Calculated properties

We ran r2SCAN, static, by perturbation theory on wurtzite AlN [P63mc] and found that its powder-averaged static SHG coefficient is 1.56 pm/V and its max. static d_eff (all polarizations parallel) is 3.64 pm/V.

When Li2TiGeB2O8 [I-4] is calculated with r2SCAN, static, by perturbation theory, the powder-averaged static SHG coefficient is 4.00 pm/V and the max. static d_eff (all polarizations parallel) is 5.46 pm/V.

When NaHS [R3m] is calculated with r2SCAN, static, by perturbation theory, the powder-averaged static SHG coefficient is 2.38 pm/V and the max. static d_eff (all polarizations parallel) is 3.35 pm/V.

We ran r2SCAN, static, by perturbation theory on LiGeBO4 [I-4] and found that its powder-averaged static SHG coefficient is 1.55 pm/V and its max. static d_eff (all polarizations parallel) is 2.12 pm/V.

We ran r2SCAN, static, by perturbation theory on Ca(OH)Cl [P63mc] and found that its powder-averaged static SHG coefficient is 0.49 pm/V and its max. static d_eff (all polarizations parallel) is 1.04 pm/V.

We ran r2SCAN, static, by perturbation theory on Li2CdGeS4 [I-4] and found that its powder-averaged static SHG coefficient is 9.48 pm/V and its max. static d_eff (all polarizations parallel) is 12.95 pm/V.

We ran r2SCAN, static, by perturbation theory on VBO4 [I-4] and found that its powder-averaged static SHG coefficient is 7.15 pm/V and its max. static d_eff (all polarizations parallel) is 9.77 pm/V.

When Li2BaTiTe4 [I-42m] is calculated with r2SCAN, static, by perturbation theory, the powder-averaged static SHG coefficient is 67.42 pm/V and the max. static d_eff (all polarizations parallel) is 92.11 pm/V.

When LiAlH4 [I-4] is calculated with r2SCAN, static, by perturbation theory, the powder-averaged static SHG coefficient is 0.58 pm/V and the max. static d_eff (all polarizations parallel) is 0.79 pm/V.

We ran r2SCAN, static, by perturbation theory on AgCdTaS4 [I222] and found that its powder-averaged static SHG coefficient is 10.19 pm/V and its max. static d_eff (all polarizations parallel) is 13.92 pm/V.

When ScWO3F3 [R3] is calculated with r2SCAN, static, by perturbation theory, the powder-averaged static SHG coefficient is 4.51 pm/V and the max. static d_eff (all polarizations parallel) is 6.45 pm/V.

When LiCdBS3 [P31] is calculated with r2SCAN, static, by perturbation theory, the powder-averaged static SHG coefficient is 13.59 pm/V and the max. static d_eff (all polarizations parallel) is 18.96 pm/V.

When BaAg2GeS4 [I-42m] is calculated with r2SCAN, static, by perturbation theory, the powder-averaged static SHG coefficient is 6.48 pm/V and the max. static d_eff (all polarizations parallel) is 8.86 pm/V.

We ran r2SCAN, static, by perturbation theory on SrRuCdH6 [F-43m] and found that its powder-averaged static SHG coefficient is 14.24 pm/V and its max. static d_eff (all polarizations parallel) is 19.46 pm/V.

We ran r2SCAN, static, by perturbation theory on NaLiV2O6 [R3] and found that its powder-averaged static SHG coefficient is 22.46 pm/V and its max. static d_eff (all polarizations parallel) is 28.89 pm/V.

When tetragonal BaTiO3 [P4mm] is calculated with r2SCAN, static, by perturbation theory, the powder-averaged static SHG coefficient is 12.65 pm/V and the max. static d_eff (all polarizations parallel) is 15.08 pm/V.